At the DFT (r2SCAN) level, monoclinic K2CdSnS4 in Pc shows a theoretical least direct gap of 2.47 eV.